First-principles data

Calculations on MgAs2 in I4122, No. 98 with PBEsol yield an elastic constant C44 of 22.38 GPa, a highest zone-centre vibration of the computed cell of 300.7 cm⁻¹ and a Poisson's ratio (Hill average) of 0.325. With SCAN+rVV10, we obtain for CoHf2 in I4/mcm, No. 140 a formation energy of -0.3 eV/atom. With rVV10, we obtain for NiIrSr2 in R3m, No. 160 a lowest optical phonon at the zone centre (negative if imaginary) of 78.37 cm⁻¹. Calculations on MgAl2O4 spinel in Fd-3m (-1.2% uniaxial strain along [111]) with LDA yield an energy relative to the unstrained cell of 1.551 meV/atom and a uniaxial stress, positive in tension of -4.414 GPa. Calculations on Al2In in I4/mmm, No. 139 with HSEsol (remark: doubtful) yield a mean Fermi velocity of 12.53 10⁵ m/s. With r2SCAN, we obtain for vacancy-ordered double perovskite Rb2SnCl6 in Fm-3m (+2% uniaxial strain along [001], other dimensions held) a mean distance to the nearest neighbour of 2.706 Å, a shortest distance from Sn to its first shell of neighbours of 2.447 Å and a longest distance from Sn to its first shell of neighbours of 2.456 Å. With PBEsol, we obtain for Mg2BaSb2 in I4/mmm, No. 139 a theoretical band gap of 0.2 eV. With r2SCAN, we obtain for Al2In2NSb3 in P3m1, No. 156 (remark: without LO-TO splitting) a highest zone-center phonon frequency of 513 cm-1.